{"compound": "monoclinic Ba3SrCa2F6", "space_group": "C2/m, #12", "method": "r2SCAN+SOC", "volume [Å³ per atom]": 27}
{"compound": "cubic Zr3Zn", "space_group": "Pm-3m, #221", "method": "DFT-HSE06", "Poisson's ratio (Hill average)": 0.280, "longitudinal speed of sound in a polycrystal [km/s]": 4.860, "transverse speed of sound in a polycrystal [km/s]": 2.686, "elastic Debye temperature [K]": 324.9}
{"compound": "Rh2CuAl", "space_group": "P4/mmm", "method": "DFT-r2SCAN", "resistivity at 300 K [μΩ cm]": 14}
{"compound": "rhombohedral BaMgAuAg", "space_group": "R3m, #160", "method": "MS-PBEl", "energy of formation [eV per atom]": -0.5}